First-principles data

Formula  Symmetry  Method  Result
BaSrPdO3  C2/m  DFT-r2SCAN  highest phonon frequency 679 cm-1; highest longitudinal phonon frequency at gamma 667 cm-1; mean phonon frequency 241 cm-1; Debye temperature of the mean phonon frequency 462 K; widest phonon gap 44 cm-1; zero point energy 44.8 meV/atom
C7H7CaNO6  C2/c  r2SCAN+rVV10  highest phonon frequency 3503 cm-1; highest longitudinal phonon frequency at gamma 3503 cm-1; mean phonon frequency 990 cm-1; Debye temperature of the mean phonon frequency 1899 K; widest phonon gap 1488 cm-1; zero point energy 184.1 meV/atom
ZnAlCrS4  Imma  DFT-r2SCAN  highest phonon frequency 441 cm-1; highest longitudinal phonon frequency at gamma 432 cm-1; mean phonon frequency 257 cm-1; Debye temperature of the mean phonon frequency 492 K; widest phonon gap 0 cm-1; zero point energy 47.7 meV/atom
Er2CdS4  Fd-3m  DFT-r2SCAN  highest phonon frequency 343 cm-1; mean phonon frequency 180 cm-1; Debye temperature of the mean phonon frequency 346 K; widest phonon gap 20 cm-1; zero point energy 33.5 meV/atom; isochoric specific heat at 298 K 0.281 J/(g K)
CaTaWO6  P4_2nm  r2SCAN+U  highest phonon frequency 870 cm-1; mean phonon frequency 364 cm-1; Debye temperature of the mean phonon frequency 699 K; widest phonon gap 28 cm-1; zero point energy 67.7 meV/atom; isochoric specific heat at 298 K 0.340 J/(g K)
BaSn(PO4)2  C2/m  DFT-r2SCAN  highest phonon frequency 1201 cm-1; highest longitudinal phonon frequency at gamma 1201 cm-1
ordered inverse spinel zinc orthostannate  P4_122  DFT-r2SCAN  highest phonon frequency 658 cm-1; mean phonon frequency 337 cm-1; Debye temperature of the mean phonon frequency 647 K; widest phonon gap 0 cm-1; zero point energy 62.7 meV/atom; isochoric specific heat at 298 K 0.437 J/(g K)
potassium terephthalate  P2_1/c  r2SCAN+rVV10  highest phonon frequency 3183 cm-1; mean phonon frequency 883 cm-1; Debye temperature of the mean phonon frequency 1693 K; widest phonon gap 1506 cm-1; zero point energy 164.1 meV/atom; isochoric specific heat at 298 K 0.882 J/(g K)